With PET-OMAD-S (machine-learned potential), we obtain for Zr4PdAu (I422) a V/N of 20 Å³/atom.

With r²SCAN, we obtain for B7N5As2 (I-4m2) an E_f of -0.4 eV per atom.